First-principles data

compound & space group & case & functional & result \\
\hline
monoclinic Al$_{4}$P$_{2}$AsSb & Cm & -1.5% uniaxial strain along [010] & GFN1-xTB (tight binding) & energy relative to the unstrained cell 1.437 meV/atom; uniaxial stress, positive in tension -1.399 GPa \\
monoclinic NbTi$_{3}$O$_{8}$ & C2/m & -3% biaxial strain in the (001) plane & PET-OMat-S (machine-learned potential) & energy relative to the unstrained cell 18.58 meV/atom; mean in-plane stress, positive in tension -8.885 GPa \\
cubic Mn$_{3}$SnC & Pm$\bar{3}$m & +1.2% biaxial strain in the (111) plane & MACE-MPA-0 (machine-learned potential) & energy relative to the unstrained cell 2.051 meV/atom; mean in-plane stress, positive in tension 2.155 GPa \\
orthorhombic SnSi$_{3}$Ge$_{4}$ & Pmm2 & -4.5% biaxial strain in the (001) plane, other dimensions held & GFN1-xTB (tight binding) & energy relative to the unstrained cell 57.78 meV/atom; mean in-plane stress, positive in tension -9.448 GPa \\
monoclinic Sn$_{2}$GeSi$_{7}$ & Cm & +1% biaxial strain in the (010) plane & GFN1-xTB (tight binding) & energy relative to the unstrained cell 2.176 meV/atom; mean in-plane stress, positive in tension 1.395 GPa \\
2H-gallium(III) arsenide & - & -2.4% uniaxial strain along [1-100] & SevenNet-0 (machine-learned potential) & energy relative to the unstrained cell 3.047 meV/atom; uniaxial stress, positive in tension -1.692 GPa \\
rhombohedral Mg$_{2}$InAl$_{3}$O$_{8}$ & R$\bar{3}$m & -1.5% biaxial strain in the (10-10) plane & DFT (PBEsol) & energy relative to the unstrained cell 5.335 meV/atom; mean in-plane stress, positive in tension -5.281 GPa \\
B20 nickel monosilicide & P2$_{1}$3 & +1% uniaxial strain along [001] & PET-OMat-S (machine-learned potential) & energy relative to the unstrained cell 0.338 meV/atom; uniaxial stress, positive in tension 0.843 GPa \\